* orthorhombic GaAlSb2 (space group #21), Se atom occupying a Sb lattice site (Se_Sb), site fraction 1/16: PBEsol near-Fermi-level density of states (DOS, window half-width ≈ 0.4 eV) 0.383 states/eV per atom
* trigonal TaNbN2 (space group #150), As atom occupying a N lattice site (As_N) (next to 2 Nb and 3 Ta), site fraction 1/18: PBEsol near-Fermi-level density of states (DOS, window half-width ≈ 0.4 eV) 0.163 states/eV per atom
* rhombohedral copper indium telluride (space group #160), neutral Te vacancy (V_Te) (next to 3 Cu and 1 In), 28-atom supercell: r2SCAN+D3(BJ) near-Fermi-level density of states (DOS, window half-width ≈ 0.4 eV) 0.100 states/eV per atom
* CrPt5 (space group Amm2), Mn substituting for Cr, 1 in 6: HSE06 near-Fermi-level density of states (DOS, window half-width ≈ 0.4 eV) 0.721 states/eV per atom, spin polarization near the Fermi level -27.72 %, M_tot per cell 9.309 μ_B, largest atomic spin magnetic moment 4.345 μ_B
* tetragonal MnAu7In2Sb2 (space group #139): PBEsol (remark: not the ground state) near-Fermi-level density of states (DOS, window half-width ≈ 0.4 eV) 0.450 states/eV per atom, spin polarization near the Fermi level -12.65 %, largest atomic spin magnetic moment 4.189 μ_B
* monoclinic Sn2Ge3 (space group #8): r2SCAN+rVV10 near-Fermi-level density of states (DOS, window half-width ≈ 0.4 eV) 0.069 states/eV per atom
* Ca2Ru2O7 (space group Fd-3m), Os substituting for Ru, 1 in 8: HSE06 (remark: doubtful: the cells may be in different spin or electronic states, so their differences needn't come from the stated change) near-Fermi-level density of states (DOS, window half-width ≈ 0.4 eV) 0.088 states/eV per atom, M_tot per cell 0.000 μ_B
* Hf2Ni4ZnAl (space group P-3m1): LDA near-Fermi-level density of states (DOS, window half-width ≈ 0.4 eV) 0.600 states/eV per atom